Computed values

When CsAg2IBr2 (P21/m) is calculated with r2SCAN+rVV10, the average net Bader charge per Cs atom is 0.85 e, the average net Bader charge per Ag atom is 0.37 e, the average net Bader charge per I atom is -0.35 e and the average net Bader charge per Br atom is -0.62 e. We ran r2SCAN meta-GGA on Pb2ZrTiO6 (Pm) and found that its average net Bader charge per Pb atom is 1.40 e, its average net Bader charge per Zr atom is 2.64 e, its average net Bader charge per Ti atom is 2.31 e and its average net Bader charge per O atom is -1.29 e. We ran r2SCAN meta-GGA on CaNi12B6 (R-3m) and found that its average net Bader charge per Ca atom is 1.46 e, its average net Bader charge per Ni atom is 0.01 e and its average net Bader charge per B atom is -0.27 e. We ran r2SCAN+U on CrTi2V3(PO4)6 (P1) and found that its average net Bader charge per Cr atom is 2.00 e, its average net Bader charge per Ti atom is 2.16 e, its average net Bader charge per V atom is 2.06 e, its average net Bader charge per P atom is 3.90 e and its average net Bader charge per O atom is -1.50 e. We ran r2SCAN meta-GGA on BaNi3Al2 (P6/mmm) and found that its average net Bader charge per Ba atom is 1.09 e, its average net Bader charge per Ni atom is -1.26 e and its average net Bader charge per Al atom is 1.35 e. We ran r2SCAN meta-GGA on Li2BrCl (P3m1) and found that its average net Bader charge per Li atom is 0.90 e, its average net Bader charge per Br atom is -0.89 e and its average net Bader charge per Cl atom is -0.91 e. We ran r2SCAN meta-GGA on Sr3PtGa3Ge2 (P-62m) and found that its average net Bader charge per Sr atom is 1.32 e, its average net Bader charge per Pt atom is -1.42 e, its average net Bader charge per Ga atom is 0.01 e and its average net Bader charge per Ge atom is -1.28 e. When C6H10BF4N3O2 (P21) is calculated with r2SCAN+rVV10, the average net Bader charge per C atom is 0.68 e, the average net Bader charge per H atom is 0.33 e, the average net Bader charge per B atom is 2.52 e, the average net Bader charge per O atom is -1.28 e, the average net Bader charge per N atom is -1.28 e and the average net Bader charge per F atom is -0.86 e. We ran r2SCAN meta-GGA on Ba2CuIn7 (P-4m2) and found that its average net Bader charge per Ba atom is 1.25 e, its average net Bader charge per Cu atom is -0.37 e and its average net Bader charge per In atom is -0.30 e. We ran r2SCAN meta-GGA on cubic caesium lead fluoride (Pm-3m) and found that its average net Bader charge per Cs atom is 0.92 e, its average net Bader charge per Pb atom is 1.58 e and its average net Bader charge per F atom is -0.83 e. When CaMgPd (Pnma) is calculated with r2SCAN meta-GGA, the average net Bader charge per Ca atom is 1.33 e, the average net Bader charge per Mg atom is 1.31 e and the average net Bader charge per Pd atom is -2.64 e. When SrRh4As3 (P4/mmm) is calculated with r2SCAN meta-GGA, the average net Bader charge per Sr atom is 1.44 e, the average net Bader charge per Rh atom is -0.21 e and the average net Bader charge per As atom is -0.20 e. When C10H6Br2Cl2CuI2N2 (C2/c) is calculated with r2SCAN+rVV10, the average net Bader charge per Cu atom is 1.03 e, the average net Bader charge per C atom is 0.17 e, the average net Bader charge per N atom is -1.31 e, the average net Bader charge per H atom is 0.13 e, the average net Bader charge per I atom is 0.20 e and the average net Bader charge per Br atom is -0.01 e. When C20H16F8I4O4 (P-1) is calculated with r2SCAN+rVV10, the average net Bader charge per C atom is 0.41 e, the average net Bader charge per H atom is 0.04 e, the average net Bader charge per O atom is -1.13 e, the average net Bader charge per I atom is 0.28 e and the average net Bader charge per F atom is -0.68 e. We ran r2SCAN+rVV10 on K2BaThTe4 (P2/m) and found that its average net Bader charge per K atom is 0.80 e, its average net Bader charge per Ba atom is 1.39 e, its average net Bader charge per Th atom is 2.08 e and its average net Bader charge per Te atom is -1.27 e. When CsRb3In2Br6 (C2/m) is calculated with r2SCAN+rVV10, the average net Bader charge per Cs atom is 0.82 e, the average net Bader charge per Rb atom is 0.84 e, the average net Bader charge per In atom is 0.72 e and the average net Bader charge per Br atom is -0.80 e.